Simulation summary

At the RPBE level, diffusion of interstitial Al along the Σ3(111)[1-10] symmetric tilt grain boundary of RuAl with the CsCl structure (remark: not checked against measurements; the defect's lowest form includes an antisite, and might come apart) shows an energy change on moving the defect from bulk RuAl to the boundary (negative if energetically favourable) of -3.78 eV.